## MgNb2S4 (Pnnm, no. 58), (100) face, terminated by 2 S, with MgNb2 beneath, from the bulk band edges
r2SCAN results
electron affinity: 4.17 eV

## BaPd3Sn2 (P6mm), (11-21) surface, ending in Pd over Pd2Sn2
r2SCAN results
work function: 4.05 eV

## ordered In0.25Al0.75Sb (P-43m, no. 215), substitutional Si on the Al site (Si_Al)
r²SCAN+rVV10 with HSE06 band edges results
remark: further charges may be stable
transition level above valence band (+1/-1): 1.42 eV
transition level below conduction band (+1/-1): 0.09 eV

## AgCuGa2Se2Te2 (C2, no. 5), substitutional Si on the Ga site (Si_Ga), site 2a at 0 0.51 0, in the growth that favours it most
r²SCAN+rVV10 with HSE06 band edges results
formation energy with Fermi level in mid gap: 0.57 eV

## AgCsF3 (I4/mcm, no. 140), (101) face, terminated by half a layer of CsF, with F beneath
r2SCAN results
tensile surface stress averaged over directions: 0.0 N/m

## hexagonal tungsten bronze-type AlF3, interstitial Li atom (Li_i)
r²SCAN with HSE06 band edges results
emission width at 300 K (hole capture at charge 0): 0.63 eV

## sodalite-type Mg4N12P6S, N on the S site (N_S)
r²SCAN with HSE06 band edges results
emission width at 300 K (electron capture at charge 0): 0.66 eV

## monoclinic HfO2 (P21/c), vacancy of Hf next to a vacancy of O
HSE06 results
remark: the host may rearrange around v_Hf–v_O(+1); the host may rearrange around v_Hf(-1)
binding energy (positive if they attract) (v_Hf(-1) + v_O(+2) → v_Hf–v_O(+1)): 1.95 eV

## HgxMg1−xS (x = 0.636) (F-43m, no. 216), random solid solution
r²SCAN+rVV10 results
mean nearest neighbour distances (Hg–S): 2.55 Å
mean nearest neighbour distances (Mg–S): 2.45 Å

## RuMo2Se4 (P-1), S on Se's site, site 2i at 0.37 0.63 0.27, in the growth that favours it most
r²SCAN with HSE06 band edges results
formation energy with Fermi level in mid gap: 0.04 eV

## As2BK3 (C2/c, no. 15), B vacancy (V_B)
r²SCAN+rVV10 with HSE06 band edges results
transition level above valence band (0/-1): 1.67 eV
transition level below conduction band (0/-1): 0.43 eV

## layered perovskite Ca3O7Ti2, Ti on the Ca site (Ti_Ca), site 8b at 0.19 0.24 0.08
r²SCAN with HSE06 band edges results
remark: further charges may be stable
emission width at 300 K (hole capture at charge +1): 0.65 eV